Simulation summary

Calculations on an Au substitutional on Nb in niobium gallium carbide MAX phase (6.25% Au doping) with HSE12s yield a density of states within about 0.4 eV of the Fermi level of 0.330 states/eV per atom. Calculations on monoclinic RuV11 (C2/m) with OFR2 yield a density of states within about 0.4 eV of the Fermi level of 1.327 states/eV per atom. With r2SCAN+D3(BJ), we obtain for monoclinic AsGa6N3P2 (Pm) a density of states within about 0.4 eV of the Fermi level of 0.026 states/eV per atom. With GGA-PBEsol, we obtain for tetragonal Ru4Sc3V (P4/mmm) a density of states within about 0.4 eV of the Fermi level of 0.628 states/eV per atom.